Simulation summary

[HSE06 hybrid DFT] Ni5Ge (#67): density of states within about 0.4 eV of the Fermi level = 0.370 states/eV per atom, spin polarisation near the Fermi level = -28.02 %, largest spin moment on one atom = 0.916 μB
[DFT-LDA] Mg14InBi (P4/mmm), neutral Bi-on-Mg antisite (site 3 of 5), 32-atom cell, from the pure elements (remark: doubtful: it includes the strain energy of another functional's geometry): defect formation energy = 0.11 eV
[HSE06 hybrid DFT] HgZn3SSe3 (Cm), (010) surface, 4.0 Å film: surface energy = 0.23 J/m2
[WC] D022 NbAl3 (#139), Na substitutional on Al (site 2 of 2), 6.67% Na: density of states within about 0.4 eV of the Fermi level = 0.373 states/eV per atom
[optB88-vdW] Fe5Ir (#123) (remark: doubtful: it includes the strain energy of another functional's geometry): energy of formation = -0.02 eV/atom
[HSE06 hybrid DFT] Sr5Bi2O2 (#123), Cl substitutional on O, 1 in 8: computed widest gap near the Fermi level = 1.299 eV, computed gap between filled and empty levels = 0.000 eV
[HSE06 hybrid DFT] Zr4V4RuNi3 (#38), neutral Ru antisite on the Zr site (next to 6 Ni, 1 Ru, 5 V and 4 Zr), 36-atom cell: density of states within about 0.4 eV of the Fermi level = 0.713 states/eV per atom
[HSE06 hybrid DFT] Co8Fe5RuNi2 (#42) (remark: doubtful: it includes the strain energy of another functional's geometry): energy of mixing from Co4Fe3Ni and Co4Ru3Ni in the P-4m2 structure = 4.847 meV/atom
[r2SCAN+rVV10] TaW3Se5Te3 (#156), Cl substitutional on Se (site 1 of 5), 1 in 15: substitution energy = 0.76 eV
[HSE06 hybrid DFT] HfNb2Ti3C6 (#12), neutral Ti vacancy (site 1 of 2), 36-atom cell, from the pure elements (remark: doubtful: it includes the strain energy of another functional's geometry): defect formation energy = 8.13 eV
[DFT-LDA] HfTiNi2Ge4 (#99), neutral Ti self-interstitial, 32-atom cell, from the pure elements (remark: doubtful: it includes the strain energy of another functional's geometry): defect formation energy = 0.85 eV
[MACE-MPA-0 (machine-learned potential)] TaIrZn2 (#216), Ni substitutional on Zn (next to 4 Ir and 4 Zn), 1 in 16: substitution energy = 0.16 eV
[HSE06+D3] WSTe (#6), 2D form, 2 layers: electron affinity = 3.59 eV
[r2SCAN meta-GGA] Ca2Ru2O7 (#141), Pb substitutional on Ru, 1 in 8: substitution energy = 1.65 eV
[r2SCAN+rVV10] Pb3Se2Te (11-20) surface (#164), 4.4 Å film: electron affinity = 3.26 eV
[r2SCAN+D3(BJ)] 2H-TaSe2 (#194), Te substitutional on Ta, 1 in 8 (remark: doubtful: the cells may differ in a second way, such as a distortion that only some of them made, so their differences needn't come from the stated change): density of states within about 0.4 eV of the Fermi level = 0.504 states/eV per atom